First-principles data

With PBEsol, we obtain for Se<sub>O</sub> (next to 3 Nb) in R-Nb<sub>2</sub>O<sub>5</sub> (1-in-30 replacement) a substitution energy E<sub>sub</sub> of 4.89 eV.

Calculations on a (100) film of NbNi8 (about 11 Å thick ({110} on the underlying cubic axes), with Co for the outermost Ni) with HSEsol yield a net magnetization of 0.76 μB per atom.

With HSE06, we obtain for Sb<sub>Sc</sub><sup>0</sup> (12-fold site) in trigonal Sc<sub>6</sub>WSb<sub>2</sub> in P31m, #157 (supercell of 27 atoms) a calculated highest occupied to lowest unoccupied eigenvalue gap of 0.000 eV.

Calculations on Li substituting for Pd (site 2 of 2) in Pd2NiAg3Sn2 in Pm (1 in 8) with r2SCAN+SOC (remark: doubtful: it includes the strain energy of another functional's geometry) yield a substitution energy E<sub>sub</sub> of -0.21 eV.

With LDA, we obtain for monoclinic Ga<sub>2</sub>Al<sub>6</sub>P<sub>6</sub>BiSb in Cm, #8 a D(E) averaged from about 0.4 eV below to about 0.4 eV above E<sub>F</sub> of 0.122 states/eV per atom.

Calculations on the (001) face of monoclinic Au<sub>3</sub>Ag<sub>4</sub>In<sub>2</sub> in C2/m, #12 (thickness t = 8.2 Å) with PET-OMat-S (machine-learned potential) yield a surface formation energy of 0.86 J/m2.

With PBEsol, we obtain for C<sub>i</sub><sup>0</sup> in trigonal Nb<sub>10</sub>Si<sub>6</sub>C in P-31m, #162 (34-site supercell, all Δμ = 0 relative to the elemental phases) a formation enthalpy of -0.52 eV.

With r2SCAN, we obtain for a neutral Zr vacancy (next to 3 Pd, 12 Zn and 1 Zr) in Zr3PdZn8 in Cm (36-atom cell, from the pure elements) a formation enthalpy of 2.46 eV.